First-principles data

* amorphous HfO2 with 6.7 OH per nm², N atom (bonded to 2 C and Zr, and to Hf of the surface) of intact adsorbed ZrCp(NMe2)3, coverage 0.84 per nm²: r²SCAN ΔSCF on r²SCAN+rVV10 geometries (remark: not checked against measurements; one small patch, and a learned potential made the glass; a bond of the surface opens) shift in N 1s binding energy from N bonded to 2 C and Zr in gas-phase ZrCp(NMe2)3 (mean over 3 atoms) -0.23 eV, initial-state part of the N 1s shift (relative to N bonded to 2 C and Zr in gaseous ZrCp(NMe2)3, a mean over 3 such atoms) 0.58 eV, final-state (screening) part of the N 1s shift (relative to N bonded to 2 C and Zr in gaseous ZrCp(NMe2)3, a mean over 3 such atoms) -0.81 eV
* amorphous Al2O3 with a surface OH density of 7.2 nm⁻², N atom (in C16H41HfN4; bonded to 2 C and Hf; one of 3 alike) of reacted Hf(NEt2)4 (turned into C16H41HfN4 (with H from the slab, on O)), coverage 0.45 per nm²: PBEsol ΔSCF on r²SCAN+rVV10 geometries (remark: not checked against measurements; one small patch, and a learned potential made the glass; the surface is metastable, as it has a lower form; other products may be lower) nitrogen 1s core-electron binding-energy shift relative to N bonded to 2 C and Hf in gaseous Hf(NEt2)4 -0.33 eV